low-density a-InGaZnO4 (ρ = 5.24 g/cm³), O atom (bonded to 2 Ga and 1 Zn at 1.86 to 2.02 Å), defect-free, quenched sample 4
functional: HSE06 on r2SCAN geometries
remark: such values missed their lab check; a learned potential made the glass
¹⁷O C_Q: 5.23 MHz